DFT results

rhombohedral intermetallic Fe₇Ni (#166), neutral iron monovacancy (site 3 of 4), 32-atom supercell, Fe-rich conditions by optPBE-vdW (remark: doubtful: it includes the strain energy of another functional's geometry) => formation energy 1.63 eV
tetragonal intermetallic Ti₅Ru₄Al (#123), (110) facet, 8.7 Å thick film by MGGAC => calculated band gap 0.00 eV